{"formula": "(010)-oriented Al₂Ga₃N₂P₃ surface", "sg": "Cm, no. 8", "case": "7.1 Å slab", "xc": "HSE06 hybrid DFT", "conduction band minimum below the vacuum level [eV]": 3.49}
{"formula": "Ga₃S₄", "sg": "I4₁/amd, no. 141", "case": "neutral vacant gallium site (Va_Ga) (4-fold site), 28-atom cell, S-rich growth conditions", "xc": "DFT (PBEsol)", "E_form [eV]": -1.95}
{"formula": "ordered Sc₂S₀.₅Te₂.₅", "sg": "P1̄, no. 2", "case": "selenium replacing tellurium (Se_Te) (site 1 of 3), site fraction 1/15", "xc": "WC", "remark": "doubtful: it includes the strain energy of another functional's geometry", "ΔE_sub [eV]": -0.82}
{"formula": "B₆Sc₂Ti", "sg": "P3̄1m, no. 162", "xc": "r2SCAN meta-GGA", "a [Å]": 5.375, "c-axis lattice parameter [Å]": 3.420}
{"formula": "TaTi", "sg": "P4/nmm, no. 129", "xc": "SG4", "mean density of states in a window of roughly ±0.2 eV centred on EF [states/eV per atom]": 1.808, "Fermi-surface average of vF [10⁵ m/s]": 3.348}
{"formula": "AlB3P4", "sg": "R3m", "case": "S substituting for P (site 3 of 4), 1 in 16", "xc": "r2SCAN meta-GGA", "a [Å]": 3.326, "c-axis lattice parameter [Å]": 33.98, "mean shortest interatomic distance from the doping site [Å]": 2.042, "atomic volume change ΔΩ/Ω0 [%]": -0.933}
{"formula": "Ba4Zn2In", "sg": "R-3m", "case": "(0001) surface, 9.3 Å film", "xc": "r2SCAN meta-GGA", "nearest-neighbor distance averaged over all atoms [Å]": 3.533, "slab thickness between the outermost nuclei [Å]": 7.165, "shortest interatomic distance [Å]": 3.498}
{"formula": "Bi₃CoLa₉Ni₂", "sg": "P3̄m1, no. 164", "xc": "r2SCAN meta-GGA", "remark": "doubtful: the cell and its end members may not have kept one structure", "energy relative to the composition-weighted average of La₃CoBi and La₃NiBi in their Pm3̄m forms [meV/atom]": 0.454}
{"formula": "BC₃K₂N₃", "sg": "Fdd2, no. 43", "case": "oxygen replacing nitrogen (O_N) (5-fold site), site fraction 1/12", "xc": "HSE06 hybrid DFT", "remark": "doubtful: the result may have an error that comes from the set-up or the analysis", "calculated largest energy gap near the Fermi level [eV]": 2.440}
{"formula": "CoHfSi", "sg": "Pnma, no. 62", "case": "silver replacing hafnium (Ag_Hf), site fraction 1/8", "xc": "vdW-DF-C09", "remark": "doubtful: it includes the strain energy of another functional's geometry", "ΔE_sub [eV]": 2.62}
{"formula": "ScSe₄Te", "sg": "C2/m, no. 12", "xc": "r2SCAN+D3(BJ)", "mean density of states in a window of roughly ±0.2 eV centred on EF [states/eV per atom]": 0.472}
{"formula": "1T-HfSe2", "sg": "P-3m1", "case": "sheet, 1 layer", "xc": "DFT-LDA", "calculated E_gap [eV]": 0.52, "measured": "bulk HfSe2 (P-3m1): band gap = 1.1 eV"}